Simulation summary

PBEsol gives FeCr2Se4 [C2/m, monoclinic] a formation energy from the elements of -0.38 eV per atom.
LDA gives Tl2MnBrCl5 [I4mm, tetragonal] a formation energy from the elements of -1.09 eV per atom.
BEEF-vdW predicts that Mg2Hg4MnZnTe8 [I-42m, tetragonal] (remark: doubtful: it includes the strain energy of another functional's geometry) has a formation energy from the elements of -0.31 eV per atom.
PET-OMat-S (machine-learned potential) gives CoPtNi5 [R3m] a formation energy from the elements of 0.04 eV per atom.
N12 gives Ga4AlIn3As6Sb2 [Cm] (remark: doubtful: it includes the strain energy of another functional's geometry) a formation energy from the elements of -0.18 eV per atom.
HSE06 predicts that ordered W0.75Mo0.25Ge0.5Si1.5 [C2/m, monoclinic] has a formation energy from the elements of -0.29 eV per atom.
vdW-DF2 gives ordered In0.5Ga0.5Al4N2P3 [Cm, monoclinic] a formation energy from the elements of -0.69 eV per atom.
r2SCAN+SOC predicts that BaCuBi [P-6m2] has a formation energy from the elements of -0.64 eV per atom.
r2SCAN+D3(BJ)-ATM gives In5GaAs2Sb4 [C2] a formation energy from the elements of -0.25 eV per atom.
MACE-MPA-0 (machine-learned potential) predicts that ordered Ga0.6Al0.4P0.8Sb0.2 [R3m, rhombohedral] has a formation energy from the elements of -0.41 eV per atom.
r2SCAN gives HfZr2ZnO [Cmc2_1, orthorhombic] a formation energy from the elements of -1.30 eV per atom.
r2SCAN gives Ge2Si2C [Cm, monoclinic] a formation energy from the elements of 0.27 eV per atom.
r2SCAN gives ordered Hf0.5Ti0.5Te [P-62m, hexagonal] a formation energy from the elements of -0.73 eV per atom.
OFR2 gives CaIrInGa2Al [Pmma, orthorhombic] (remark: doubtful: it includes the strain energy of another functional's geometry) a formation energy from the elements of -0.52 eV per atom.
r2SCAN gives BiSb3S6 [P21/m] (remark: doubtful: it includes the strain energy of another functional's geometry) a formation energy from the elements of -0.31 eV per atom.
r2SCAN gives RhNi4 [I4/m] a formation energy from the elements of 0.00 eV per atom.
r2SCAN predicts that ordered Cd0.25Zn0.25Hg0.5S0.25Te0.75 [Amm2, orthorhombic] has a formation energy from the elements of -0.39 eV per atom.
PBEsol gives Pt2NiAg [R-3m, rhombohedral] a formation energy from the elements of -0.02 eV per atom.
SevenNet-0 (machine-learned potential) gives ordered Mg0.5Hg0.5SiAs2 [Ama2, orthorhombic] a formation energy from the elements of -0.11 eV per atom.
r2SCAN+rVV10 predicts that PbSn2Se2Te [P3m1, trigonal] (remark: doubtful: it includes the strain energy of another functional's geometry) has a formation energy from the elements of -0.46 eV per atom.
rVV10 predicts that MgSc4Zr [P4/mmm, tetragonal] (remark: doubtful: it includes the strain energy of another functional's geometry) has a formation energy from the elements of 0.01 eV per atom.
r2SCAN predicts that WMoAl2 [P4mm] has a formation energy from the elements of -0.19 eV per atom.
MACE-MPA-0 (machine-learned potential) gives monoclinic strontium orthosilicate a formation energy from the elements of -3.18 eV per atom. As measured, Sr2SiO4 (P21/c) has a formation enthalpy of -2329 kJ/mol (monoclinic).
r2SCAN+SOC predicts that Hf2CuGe2 [C2/m, monoclinic] has a formation energy from the elements of -0.58 eV per atom.
HSE06 gives aluminum niobate (AlNbO4) [P2, monoclinic] a formation energy from the elements of -2.82 eV per atom.
AM05 predicts that Li4AgCu [Amm2, orthorhombic] (remark: doubtful: it includes the strain energy of another functional's geometry) has a formation energy from the elements of -0.02 eV per atom.
PBEsol predicts that Ag4TeSe3S2 [Cm] has a formation energy from the elements of 0.01 eV per atom.
PET-MAD-S 1.6+D3(BJ) (machine-learned potential) predicts that ordered Hg0.5Zn0.5S0.5Te0.5 [P2, monoclinic] has a formation energy from the elements of -0.37 eV per atom.
r2SCAN predicts that KBiSTe [R3m, rhombohedral] has a formation energy from the elements of -0.82 eV per atom.
HSE06 predicts that Li2BaSiSSe3 [Cm, monoclinic] (remark: doubtful: it includes the strain energy of another functional's geometry) has a formation energy from the elements of -1.41 eV per atom.
HSE06 gives MgNi6Ga8 [R-3, rhombohedral] (remark: doubtful: it includes the strain energy of another functional's geometry) a formation energy from the elements of -0.45 eV per atom.
r2SCAN gives Nb4Ru5Zn [P4/mmm, tetragonal] a formation energy from the elements of -0.30 eV per atom.